DFT results

PET-OMat-S (machine-learned potential) run on chalcostibite CuSbS2 (Pnma) finished: lowest optical phonon at the zone centre (negative if imaginary) = 33.27 cm⁻¹
HSE06 run on trigonal Ir2HfSc2 (P-3m1) finished: bulk modulus = 144 GPa